1. Ni₂Se₃O₈ [C2/c, #15]: r²SCAN+U shear modulus 31.5 GPa, Young's modulus 77.8 GPa, Poisson ratio 0.24, density 4.41 g/cm³, hydrostatic bulk modulus 48.6 GPa, universal anisotropy index 0.64
2. Na₃H₂F [C2/c, #15]: DFT (r2SCAN) electron density of states mass 0.98 m_e, effective density of conduction states at 300 K 2.4e+19 per cm³, distance to the next conduction band 0.80 eV, hole mass 2.1 m_e, hole density of states mass 3.8 m_e, effective density of valence states at 300 K 1.9e+20 per cm³
3. Zn₅MgSr₂ [Cmcm, #63]: DFT (r2SCAN) colour CIELAB (L*) 86, colour CIELAB (a*) 1, colour CIELAB (b*) 8, colour CIELAB (C*) 8
4. MgHf3Rh4 [R-3m]: DFT (r2SCAN) colour CIELAB (L*) 66, colour CIELAB (a*) 6, colour CIELAB (b*) -2, colour CIELAB (C*) 6